Computed values

loss of one N atom from adsorbed HCN to the Ru(10-15) surface, leaving CH* and N* by harmonic transition-state theory on optB88-vdW//rev-vdW-DF2 (remark: the same calculation in rev-vdW-DF2 missed its lab check on barriers) → log10 of the forward rate coefficient in s⁻¹ at 200 °C 4.1, log10 of the forward rate coefficient in s⁻¹ at 300 °C 5.7, log10 of the forward rate coefficient in s⁻¹ at 400 °C 6.8, 300 °C reverse rate constant per site at unit coverages, log10(k/s⁻¹) 1.8, common logarithm of the reaction probability per molecule striking the surface from the gas at 300 °C 0.0